| compound | system | theory | remark | Bader charge of O (one atom 4.2 Å from the defect's centre) [e] |
|---|---|---|---|---|
| baddeleyite-type HfO$_{2}$ | Sc–vacancy defect pair (ScHf–VO), q = -1, 4-fold coordinated O site, host O–Hf bond lengths 2.14–2.25 Å | r²SCAN | the vacancy's electrons may be shared out unevenly | -1.30 |